Calculated properties

Q: What does vdW-DF give for aluminum niobate (P$\bar{4}$m2) (at 20 gigapascals) (remark: doubtful)?
A: The directionally averaged hole effective mass (harmonic mean) is 1.134 m_0.

Q: What does PBE give for SnSi$_{3}$CGe$_{3}$ (Cm) ((001) in-plane biaxial strain of -0.75%) (remark: doubtful: the gap is so narrow that the bands may be inverted)?
A: The directionally averaged hole effective mass (harmonic mean) is 0.171 m_0.

Q: What does PBE give for chalcopyrite AgGaS2 (I-42d) (-2% biaxial strain in the (001) plane)?
A: The directionally averaged hole effective mass (harmonic mean) is 0.386 m_0, the E(ε) − E(0) is 3.707 meV/atom and the mean biaxial stress (tension positive) is -1.310 GPa.

Task: estimate the PBE result for SnSiO4 (P63mc) (remark: doubtful).
Answer: directionally averaged hole effective mass (harmonic mean) 2.775 m_0